Calculated properties

| crystal | method | calculated E_gap [eV] | expt. |
|---|---|---|---|
| kesterite Cu2SiTe4Zn | DFT (r2SCAN) | 0.73 | Cu2SiTe4Zn (stannite, I-42m): band gap 1.47 eV (300 K, direct) |